{"compound": "4H-SiC", "system": "complex formed by substitutional Be on the Si site and substitutional Mg on the Si site, 4H polytype, charge 0, spin 1, on the hexagonal site of Si and the hexagonal site of Si, about C1 symmetry, nucleus: C with 3 Si at 1.86 to 1.90 Å, 5.52 Å from the atom with the most spin", "method": "r2SCAN on HSE06 geometries", "remark": "may be spin-contaminated", "net spin on the atom (in its Voronoi cell) [electrons]": -0.249}
{"compound": "amorphous indium gallium oxide with an atomic In:Ga ratio of 2:1", "system": "O atom (neighbours In at 2.07 Å (which has 7 O), In at 2.20 Å (6 O), In at 2.22 Å (6 O), In at 2.44 Å (6 O)), melt-quench model no. 8, without defects, 1 eV smearing, energy calibration from the experimental ZnO peak position", "method": "r2SCAN with a full core hole", "remark": "such values missed their lab check; a learned potential made the glass", "onset of the O K-edge absorption (where the cross-section reaches 0.25 Mb) [eV]": 531.18, "centroid of the O K-edge absorption (over 528 to 548 eV) [eV]": 538.37, "peak energy of the O K-edge absorption (1st of 3 peaks) [eV]": 532.8, "peak energy of the O K-edge absorption (2nd of 3 peaks) [eV]": 537.2, "peak energy of the O K-edge absorption (3rd of 3 peaks) [eV]": 539.4}
{"compound": "vapor-phase oxidative addition (OA) step RhH(PF₃)₃ + CH₄ → RhH₂(CH₃)(PF₃)₃", "method": "ωB97M-V//ωB97X-D3(BJ)", "remark": "this method missed its lab check on activation energies", "activation enthalpy at 298 K (from separated reactants, singlet path) [kJ/mol]": 84.3}
{"compound": "the aqueous cleavage of the Ta-O bond of TaO(OH)2-OTaO(OH)2 (a cluster model of Ta2O5) by HO2⁻ (keeping its O-O bond)", "system": "3 further explicit waters, etchant at 1 mol/L, a path on which the metal first binds the new group", "method": "ωB97M-V/C-PCM//B3LYP-D4", "remark": "this method missed its lab check; the metal has fewer neighbors than in many solids, so may react far more easily than its film; the metal may hold too few waters; ωB97M-V's barriers on metals are below measured ones; forms with a further bridge, which can be much lower, were left out", "Gibbs energy barrier at 25 °C (largest rise from the reactants or any minimum reached first) [kJ/mol]": 80.4, "log10 of the Eyring rate per bond in s⁻¹ (25 °C, 1 mol/L of etchant)": -1.3}
{"compound": "oxygen vacancy with 2 incorporated hydrogen atoms near the interface of amorphous ZrO₂ on amorphous SiO₂", "system": "0.3 Å into the a-ZrO₂ from interface 1", "method": "HISS", "remark": "one site in one model; a metastable level in HSE06; the glass itself may hold the carrier; the same calculation in HSE06 missed its lab check", "transition level above valence band of amorphous ZrO2 (+2/+1) [eV]": 5.12, "transition level above valence band of amorphous ZrO2 (0/-1) [eV]": 5.27, "transition level above valence band of amorphous ZrO2 (-1/-2) [eV]": 5.05}
{"compound": "beta-Si₃N₄", "system": "substitutional Re on the Si site, charge +2, spin 1/2, about Cs symmetry, nucleus: N with 2 Si at 1.78 to 1.80 Å and 1 Re at 1.84 Å, 1.84 Å from the atom with the most spin, mean of 2 alike", "method": "r2SCAN on HSE06 geometries", "quadrupole coupling eQVzz/h of ¹⁴N [MHz]": 0.70, "net spin on the atom (in its Voronoi cell) [electrons]": 0.023}
{"compound": "diamond cubic Si", "system": "complex formed by S at a substitutional site and a Ni interstitial, charge 0, atom: S with 1 Ni at 2.17 Å and 3 Si at 2.22 to 2.37 Å, part of the defect", "method": "r2SCAN ΔSCF", "remark": "such values missed their lab check, which had only other elements; one k-point can split like atoms by about 0.3 eV; less sure, as charge may have moved towards the hole", "core-level S 2p binding-energy shift (relative to S on Si's site at charge 0) [eV]": -0.18, "final-state (screening) part of the S 2p shift (relative to S on Si's site at charge 0) [eV]": 0.16}
{"compound": "AlCl₃ adsorbed on the CH₃-precovered Al-terminated Al₃Ta(110) surface (8.6 CH₃/nm²)", "system": "supercell area of 1.4 nm²", "method": "rev-vdW-DF2", "remark": "an adsorbed state may be short-lived; the layer has a lower arrangement that the search missed", "longest Al-Cl bond length within the adsorbate [Å]": 2.14}
{"compound": "bare GaSb(110) slab", "system": "etch step *SbH2 + *SbH → *Sb + SbH3(g) (SbH3 forming from SbH2 and a neighbouring SbH; once the site has reacted with 3 HBr), cell area 1.58 nm²", "method": "HSE06-D3(BJ)//r2SCAN+rVV10", "remark": "not checked against measurements; other bonds change too; the initial surface may have a lower form; the path doesn't form the gaseous product", "reverse barrier (from the adsorbed products) [eV]": 0.40}
{"compound": "cubic SrTiO3 (Pm-3m) with Nb on 6.25% of the Ti sites (1.0×10²¹ cm⁻³)", "system": "periodic array of neutral dopants, at the undoped r2SCAN lattice, no spin-orbit coupling", "method": "TASK on r2SCAN geometries", "remark": "not checked against measurements; forms that distort the whole host were lower", "Fermi level above the conduction band edge (undoped host with as many electrons in rigid bands) [eV]": 0.137, "density of states at the Fermi level (undoped host with as many electrons in rigid bands) [per eV per cm³]": 1.5e+22}
{"compound": "CHOH adsorbed on Ir(111) precovered with 1.9 (MeCp) per nm²", "system": "1.61 nm² cell", "method": "RPBE//rev-vdW-DF2", "remark": "the same calculation in rev-vdW-DF2 missed its lab check on clean surfaces", "formation energy (against CH4(g), H2O(g) and H2(g)) [eV]": 1.85}
{"compound": "bulk solid Ru(C₃H₉O₃P)₄H₂ (C₃H₉O₃P structure in SMILES: COP(OC)OC)", "system": "crystalline molecular solid, P1̄ symmetry, primitive-cell Z = 6", "method": "PBE0-D4//rev-vdW-DF2", "remark": "the same calculation in rev-vdW-DF2 missed its lab check on differences between like compounds", "static sublimation energy (no vibrations) [kJ/mol]": 133.3, "sublimation enthalpy at 298 K (estimated as the static energy minus 2RT) [kJ/mol]": 128.3, "D4 dispersion part of the static sublimation energy [kJ/mol]": 152.2}